DFT results

When rhodium interstitial in hydrogenated SiCN glass, 39 at.% hydrogen (charge state q = 0, arithmetic mean over cells) is calculated with DFT (r2SCAN) (remark: not checked against measurements; the glass is a bond-switching model), the Em for migration 10 Å away from the lowest-energy site is 1.78 eV.

We ran transition-state theory on rev-vdW-DF2 with r²SCAN+rVV10's prefactor on a single Ni adatom on H/Ru(0001) (θ_H = 1 ML in fcc hollows) (remark: the same calculation in r2SCAN+rVV10 missed its lab check on barriers) and found that its jump rate per path along the easiest diffusion direction at 25 °C is 1e+06 s⁻¹, its jump rate per path along the easiest diffusion direction at 100 °C is 2e+07 s⁻¹, its jump rate per path along the easiest diffusion direction at 250 °C is 6.2e+08 s⁻¹ and its jump rate per path along the easiest diffusion direction at 400 °C is 4.1e+09 s⁻¹.

When an adlayer of Cp on Sc/Si-terminated ScSi(010) (axes c < a < b) (supercell area of 1.6 nm²) is calculated with rev-vdW-DF2 (remark: not checked against measurements; a forced packing, past saturation), the average formation energy per adsorbate at a coverage of 5.6 nm⁻², relative to gas-phase CH₄ and H₂ is 5.33 eV.

When an O atom (bonded to 2 In and 1 Ga; to 3 In and 1 Ga without the defect; 2.30 Å from the defect) at an O vacancy (charge +2; the missing O was bonded to 2 In, 1 Ga and 1 Zn; nearest metals In at 2.3 Å, Zn at 2.5 Å, In at 3.0 Å, Ga at 3.3 Å and Ga at 3.4 Å) in a-InGaZnO₄ (cooling rate 270 K/ps) is calculated with HSE06 on r²SCAN geometries (remark: such values missed their lab check; a learned potential made the glass; includes a lasting rearrangement of the glass), the electric quadrupole coupling constant C_Q of the O-17 nucleus is -4.50 MHz.